Calculated properties

r2SCAN+rVV10//rev-vdW-DF2 run on Mo₂N(001) slab (β phase, Mo/N termination) with MoF adsorbed (remark: the same calculation in rev-vdW-DF2 missed its lab check) finished: formation energy (against Mo(s), HF(g) and H2(g)) = -0.13 eV
rev-vdW-DF2 run on SiI adsorbed on Si-terminated ZrSi2(021) (axes c < a < b) (remark: this method missed its lab check; some starts fell apart, so it may be short-lived) finished: formation energy (against SiH4(g), HI(g) and H2(g)) = -1.79 eV
DFT-r2SCAN run on an O vacancy holding two H in amorphous Ga-Zn oxide (Ga:Zn = 1:5), mean over sites, Fermi level at the conduction band minimum, against ½O2 and ½H2 (remark: a learned potential made the glass; not checked against measurements) finished: formation energy (charge +2) = 2.88 eV, formation energy (charge 0) = 3.40 eV
optB88-vdW//rev-vdW-DF2 run on SiH(CH₃)₂ adsorbate on Mo(110) (remark: the same calculation in rev-vdW-DF2 missed its lab check) finished: formation energy (against CH4(g), SiH4(g) and H2(g)) = -1.15 eV
optB88-vdW//rev-vdW-DF2 run on AlH₂(N(CH₃)₃) on the (111) surface of platinum (remark: the same calculation in rev-vdW-DF2 missed its lab check; a pose with a barely broken bond is lower; some starts fell apart, so it may be short-lived) finished: formation energy (against Al(s), CH4(g), NH3(g) and H2(g)) = 2.00 eV
DFT-r2SCAN run on nitrogen incorporated in place of oxygen in an amorphous oxide of In, Ga and Zn in the atomic ratio 1:1:2, O site with bond lengths of 1.97, 2.07 Å (O–Zn) and 2.13, 2.29 Å (O–In) before defect formation, εF at the CBM, μ = ½E(N₂) and ½E(O₂) (remark: a learned potential made the glass; not checked against measurements, and a related check on crystals missed; a single hole may be bound too weakly; one site in one model) finished: formation energy (charge 0) = 4.74 eV
DFT-r2SCAN run on interstitial F in amorphous InGaZnO4 of low density (5.24 g/cm³), at a site where it rests at charge -1 as a fluoride ion, with F bonded to Zn at 1.96 Å, Zn at 2.07 Å, Fermi level at the conduction band minimum, against ½F2 (remark: a learned potential made the glass; not checked against measurements; one site in one model) finished: formation energy (charge -1) = -3.43 eV
rev-vdW-DF2 run on CH₃C(CH₃)N adsorbed on the Si-terminated (101̄1) surface of hexagonal MoSi₂ (remark: this method missed its lab check) finished: formation energy (against CH4(g), NH3(g) and H2(g)) = 1.49 eV
DFT-HSE06 run on an O vacancy holding one H in amorphous In-Zn oxide (In:Zn = 5:1), mean over 3 sites with 3 In + 1 Zn around the site, Fermi level at the conduction band minimum, against ½O2 and ½H2 (remark: a learned potential made the glass; not checked against measurements) finished: formation energy (charge +1) = 2.65 eV
DFT-HSE06 run on an O vacancy in amorphous In-Ga-Zn oxide (In:Ga:Zn = 1:1:4), mean over 3 sites with 1 Ga + 2 Zn around the O site, Fermi level at the conduction band minimum, against ½O2 (remark: a learned potential made the glass; not checked against measurements; some of its traps are shallow in r2SCAN, and may ionise in a larger cell) finished: formation energy (charge 0) = 3.77 eV
DFT-HSE06 run on interstitial Cl in amorphous Ga-Zn oxide (Ga:Zn = 5:1), at a site where it rests at charge -1 as a chloride ion, with Cl bonded to Ga at 2.30 Å, Zn at 2.33 Å, Zn at 2.81 Å, Fermi level at the conduction band minimum, against ½Cl2 (remark: a learned potential made the glass; not checked against measurements; one site in one model; includes a lasting rearrangement of the glass) finished: formation energy (charge -1) = -0.84 eV
rev-vdW-DF2 run on adsorbed CH₃C(C)N on Al/Ni-terminated NiAl(110) (remark: this method missed its lab check) finished: formation energy (against CH4(g), NH3(g) and H2(g)) = 3.91 eV
r2SCAN+rVV10//rev-vdW-DF2 run on cyclo[CCCHCHCHCH] adsorbed on Al-terminated RuAl(100) (remark: the same calculation in rev-vdW-DF2 missed its lab check) finished: formation energy (against CH4(g) and H2(g)) = 7.78 eV
RPBE run on surface monovacancy on fcc Ir(311), surface reconstruction not considered (remark: not checked against measurements) finished: formation energy (against the bulk) = 0.53 eV
optB88-vdW//rev-vdW-DF2 run on Ru(0001) slab with adsorbed atomic B (remark: the same calculation in rev-vdW-DF2 missed its lab check) finished: formation energy (against BH3(g) and H2(g)) = -1.05 eV
DFT-r2SCAN run on interstitial O in amorphous In-Ga-Zn oxide (In:Ga:Zn = 4:1:1), at a site where it rests at charge 0 as a peroxide ion, with O bonded to In at 2.32 Å, In at 2.35 Å, Zn at 2.49 Å, and O bonded to In at 2.24 Å, In at 2.27 Å, In at 2.62 Å, Fermi level at the conduction band minimum, against ½O2 (remark: a learned potential made the glass; not checked against measurements, and a related check on crystals missed; a single hole may be bound too weakly; one site in one model; includes a lasting rearrangement of the glass) finished: formation energy (charge -1) = 0.14 eV